amorphous phase of In-Ga-Zn-O with 1:1:2 cation stoichiometry, O atom (bonded to 1 Ga and 2 Zn; 2.86 Å from the defect) at an O vacancy holding two H (charge 0; as two H on metals; the missing O was bonded to 2 In and 2 Zn; nearest metals Zn at 1.8 Å, In at 2.2 Å, In at 2.4 Å, Zn at 3.0 Å and Ga at 3.4 Å)
functional: r²SCAN
remark: such values missed their lab check; a learned potential made the glass
¹⁷O quadrupolar coupling constant C_Q: 5.14 MHz
asymmetry parameter η of the electric field gradient tensor: 0.52

amorphous InGaZnO4 (cooled at 3 K/ps), O atom (bonded to 1 In, 1 Ga and 1 Zn; 3.98 Å from the defect) at interstitial H (charge +1; as a hydroxyl; nearest metals Zn at 2.4 Å, Zn at 2.4 Å, In at 2.6 Å, Zn at 2.7 Å and In at 2.9 Å)
functional: LAK on r2SCAN geometries
remark: such values missed their lab check; a learned potential made the glass
¹⁷O quadrupolar coupling constant C_Q: 5.19 MHz

amorphous In-Ga oxide (In:Ga = 1:1), O atom (bonded to 3 In and 1 Ga; 3.53 Å from the defect) at interstitial H (charge -1; as a hydroxyl; nearest metals Ga at 2.4 Å, In at 2.6 Å, Ga at 2.9 Å, Ga at 3.0 Å and Ga at 3.1 Å)
functional: HSE06 on r2SCAN geometries
remark: such values missed their lab check; a learned potential made the glass; metals trap two of the electrons, and in HSE06 such forms are almost never as stable as charge +1; includes a lasting rearrangement of the glass
¹⁷O quadrupolar coupling constant C_Q: 2.84 MHz

amorphous phase of In-Ga-Zn-O with 4:1:1 cation stoichiometry, O atom (bonded to 3 In and 1 Zn; 3.22 Å from the defect) at interstitial H (charge +1; as a hydroxyl; nearest metals Ga at 2.4 Å, In at 2.7 Å, In at 2.7 Å, Ga at 2.9 Å and Ga at 3.1 Å)
functional: LAK on r2SCAN geometries
remark: such values missed their lab check; a learned potential made the glass
¹⁷O quadrupolar coupling constant C_Q: 2.94 MHz

amorphous phase of In-Ga-Zn-O with 10:1:1 cation stoichiometry, O atom (bonded to 4 In; 2.87 Å from the defect) at interstitial H (charge -1; as H on metal; nearest metals In at 1.8 Å, In at 2.1 Å, Ga at 2.9 Å, In at 3.6 Å and In at 3.7 Å)
functional: r²SCAN
remark: such values missed their lab check; a learned potential made the glass; usually not the lowest form at this charge; the sign means little, as η is near 1
¹⁷O quadrupolar coupling constant C_Q: 2.15 MHz
asymmetry parameter η of the electric field gradient tensor: 0.99

non-crystalline Ga-Zn oxide of metal composition Ga:Zn = 2:1, O atom (bonded to 2 Ga and 1 Zn; 2.65 Å from the defect) at interstitial H (charge -1; as H on metal; nearest metals Ga at 1.6 Å, Ga at 2.1 Å, Ga at 2.9 Å, Zn at 3.1 Å and Zn at 3.2 Å)
functional: HSE06 on r2SCAN geometries
remark: such values missed their lab check; a learned potential made the glass; usually not the lowest form at this charge; includes a lasting rearrangement of the glass
¹⁷O quadrupolar coupling constant C_Q: 5.77 MHz

amorphous In-Ga-Zn oxide (In:Ga:Zn = 1:3:6), O atom (bonded to 1 Ga and 3 Zn at 1.84 to 2.35 Å), defect-free, quenched sample 2
functional: r²SCAN
remark: such values missed their lab check; a learned potential made the glass; the sign means little, as η is near 1
¹⁷O quadrupolar coupling constant C_Q: -2.57 MHz
asymmetry parameter η of the electric field gradient tensor: 0.90

amorphous phase of In-Ga-Zn-O with 3:1:2 cation stoichiometry, O atom (bonded to 2 In and 1 Zn; 3.82 Å from the defect) at interstitial H (charge -1; as a hydroxyl; nearest metals Zn at 2.3 Å, Zn at 2.5 Å, In at 2.8 Å, In at 2.8 Å and Zn at 2.9 Å)
functional: HSE06 on r2SCAN geometries
remark: such values missed their lab check; a learned potential made the glass; it may ionize in a larger cell; metals trap two of the electrons, and in HSE06 such forms are almost never as stable as charge +1
¹⁷O quadrupolar coupling constant C_Q: 5.45 MHz